1. SrGa6 (P4/mmm): DFT-HSE06 electronic DOS in a window of about ±0.4 eV centered on the Fermi energy 0.250 states/eV per atom
2. Ra2AuO3 (Immm, No. 71), (001) surface, 20.1 Å thick film: DFT-PBEsol WF 1.50 eV